DFT results

Ga2Rh4Mg5(0 0 1) surface (space group P-1), film thickness 7.5 Å by HSE06 -> mean density of states in a window of roughly ±0.2 eV centred on EF 0.325 states/eV per atom
PtLaGe3 (space group P2/m) by r²SCAN (remark: doubtful) -> mean density of states in a window of roughly ±0.2 eV centred on EF 0.316 states/eV per atom
Rh5Ti4Mg(1 1 0) surface (space group P4/mmm), film thickness 6.6 Å by HSE06 (remark: doubtful) -> mean density of states in a window of roughly ±0.2 eV centred on EF 0.390 states/eV per atom
NiRu3Y4(1 0 0) surface (space group I4/mmm), film thickness 7.1 Å by HSE06 (remark: doubtful) -> mean density of states in a window of roughly ±0.2 eV centred on EF 0.731 states/eV per atom
TiCuAl (space group P-6m2), (11-20) surface, 8.4 Å film by vdW-DF-C09 -> mean density of states in a window of roughly ±0.2 eV centred on EF 1.028 states/eV per atom
Ir3Pt (space group R-3m), (11-20) surface, 8.2 Å film by HSE03 -> mean density of states in a window of roughly ±0.2 eV centred on EF 0.962 states/eV per atom
Zn4Pt5Fe(1 0 1) surface (space group P4/mmm), film thickness 11.1 Å by optB88-vdW -> mean density of states in a window of roughly ±0.2 eV centred on EF 0.437 states/eV per atom, DOS spin polarization near EF -29.89 %, maximum local spin moment 3.088 μB
TiY8, (100) surface slab, thickness ≈ 10 Å, indexed as {110} in the underlying cubic cell, Sc substituted for the outermost Y by LDA -> mean density of states in a window of roughly ±0.2 eV centred on EF 1.984 states/eV per atom
CoPtGe4 (space group R-3m), (11-20) surface, 4.1 Å film by r²SCAN+rVV10 -> mean density of states in a window of roughly ±0.2 eV centred on EF 0.510 states/eV per atom
AgCu2Al2 (space group P4/mbm), (100) surface, 7.1 Å film by LDA -> mean density of states in a window of roughly ±0.2 eV centred on EF 0.254 states/eV per atom
Sc2IrPt (space group P4/mmm), (110) surface, 6.8 Å film by HSE06 (remark: doubtful) -> mean density of states in a window of roughly ±0.2 eV centred on EF 0.482 states/eV per atom
BaPd2Sb2, (100) film, about 7 Å thick, with Cu for the outermost Pd by HSEsol (remark: doubtful) -> mean density of states in a window of roughly ±0.2 eV centred on EF 0.385 states/eV per atom
LaZn2GaGe (space group Imm2) by WC -> mean density of states in a window of roughly ±0.2 eV centred on EF 0.289 states/eV per atom
Nb2YB6 (space group P6/mmm) by PBEsol -> mean density of states in a window of roughly ±0.2 eV centred on EF 0.226 states/eV per atom, Hill shear modulus 214.7 GPa, modulus of elasticity (Hill average) 502.9 GPa, single-crystal elastic constant C11 561.1 GPa, single-crystal elastic constant C12 69.73 GPa, single-crystal elastic constant C13 156.1 GPa
PtPdSi2 (space group P21/m), (010) surface, 3.6 Å film by r²SCAN+rVV10 -> mean density of states in a window of roughly ±0.2 eV centred on EF 0.615 states/eV per atom
Pd3HfSc2Ge3 (space group Amm2) by r²SCAN -> mean density of states in a window of roughly ±0.2 eV centred on EF 0.565 states/eV per atom
Sc2SiSe (space group Cmcm), (110) surface, 7.6 Å film by HSE06 -> mean density of states in a window of roughly ±0.2 eV centred on EF 0.587 states/eV per atom
Ta2WMn (space group P4/mmm) by r²SCAN -> mean density of states in a window of roughly ±0.2 eV centred on EF 0.537 states/eV per atom, Fermi-surface average of vF 5.167 10⁵ m/s, Hill shear modulus 91.87 GPa, modulus of elasticity (Hill average) 245.8 GPa, single-crystal elastic constant C11 399.9 GPa, single-crystal elastic constant C12 192.6 GPa
InZnY2, (110) surface slab, thickness t ≈ 8 Å by vdW-DF3-opt2 (remark: doubtful) -> mean density of states in a window of roughly ±0.2 eV centred on EF 0.883 states/eV per atom
CoNi2, (0001) film, about 12 Å thick ({111} on the underlying cubic axes), with Pt for the outermost Ni by PBEsol -> mean density of states in a window of roughly ±0.2 eV centred on EF 1.146 states/eV per atom, DOS spin polarization near EF -70.10 %, maximum local spin moment 1.769 μB
AuScSi(11-20) surface (space group P-6m2), film thickness 6.3 Å by r²SCAN+rVV10 -> mean density of states in a window of roughly ±0.2 eV centred on EF 0.456 states/eV per atom
Mo3GeSi5 (space group Imm2) by r²SCAN+SOC -> mean density of states in a window of roughly ±0.2 eV centred on EF 0.071 states/eV per atom
MnSeF (space group P3m1) by LDA+U -> mean density of states in a window of roughly ±0.2 eV centred on EF 0.399 states/eV per atom, Fermi-surface average of vF 3.251 10⁵ m/s, DOS spin polarization near EF 61.60 %, maximum local spin moment 4.300 μB
NbTa2(1 0 0) surface (space group I4/mmm), film thickness 11.5 Å by vdW-DF-cx -> mean density of states in a window of roughly ±0.2 eV centred on EF 1.168 states/eV per atom
WTa8(1 0 0) surface (space group I4/mmm), film thickness 14.7 Å by r²SCAN -> mean density of states in a window of roughly ±0.2 eV centred on EF 0.801 states/eV per atom
Heusler Co2MnGa (space group Fm-3m) by r²SCAN -> mean density of states in a window of roughly ±0.2 eV centred on EF 0.607 states/eV per atom, Fermi-surface average of vF 2.277 10⁵ m/s, DOS spin polarization near EF 27.72 %, maximum local spin moment 2.971 μB [measured: ordered moment = 3 μB (L21, for Mn)]
Mg3Ir2RhGa3 (space group P-62m), (10-10) surface, 12.6 Å film by PBEsol -> mean density of states in a window of roughly ±0.2 eV centred on EF 0.393 states/eV per atom
AlRh5(1 0 0) surface (space group Cmmm), film thickness 11.3 Å by r²SCAN+SOC -> mean density of states in a window of roughly ±0.2 eV centred on EF 1.248 states/eV per atom
Sc2Ni2Si (space group Immm), (100) surface, 5.8 Å film by HSE06 (remark: doubtful: the k-mesh, or the interpolation on it, may be too coarse) -> mean density of states in a window of roughly ±0.2 eV centred on EF 0.491 states/eV per atom
Zr2Hf3CN4(1 1 0) surface (space group I4/mmm), film thickness 6.8 Å by HSE06 (remark: doubtful) -> mean density of states in a window of roughly ±0.2 eV centred on EF 0.193 states/eV per atom
CuMgCa(1 0 0) surface (space group P4/nmm), film thickness 8.5 Å by PBEsol -> mean density of states in a window of roughly ±0.2 eV centred on EF 0.584 states/eV per atom
VMoTe4 (space group Cm) by rVV10 -> mean density of states in a window of roughly ±0.2 eV centred on EF 0.499 states/eV per atom